Calculated properties

compound; space group; case; functional; remark; result
Mg4RhCd; P4/mmm, no. 123; -; WC; -; mean density of states in a window of roughly ±0.2 eV centred on E_F 0.334 states/eV per atom
Y2NiP; Amm2; -; r²SCAN; -; cell volume per atom 20.3 Å³ per atom
Cu2VS4; P-42m; -; rVV10; -; cell volume per atom 21.0 Å³ per atom
CdSnBr6; R-3; -; GGA-PBEsol; doubtful; "direction-averaged optical dielectric constant 5.760; directionally averaged long-wavelength refractive index 2.400"
TiGaN2; R3m, no. 160; -; MS1; -; mean density of states in a window of roughly ±0.2 eV centred on E_F 0.281 states/eV per atom
Nb2Cr3Mo; R-3m; -1% biaxial strain in the (0001) plane; PET-OMat-S (machine-learned potential); without LO-TO splitting; highest optical phonon frequency at Γ 381 cm^-1
CsAgC2; P4/mmm; -; PET-OMat-S (machine-learned potential); -; cell volume per atom 31.9 Å³ per atom
V2MoTe6; C2/m, no. 12; -; SOGGA; -; calculated E_gap 0.00 eV
HfTaNbC2; Imm2, no. 44; -; MACE-MPA-0 (machine-learned potential); without LO-TO splitting; highest optical phonon frequency at Γ 640 cm^-1
Ta3Pt4Cu; Pmmm; -; r²SCAN; without LO-TO splitting; highest optical phonon frequency at Γ 187 cm^-1
Au6In; C2/m; -; HISS; -; mean density of states in a window of roughly ±0.4 eV centred on E_F 0.237 states/eV per atom
K3ZnF6; P-1, no. 2; biaxial ε_∥ = -1.5%, (001) plane; HSE03; doubtful: a missing or small moment may come from starting with too little spin, or none; calculated E_gap 0.00 eV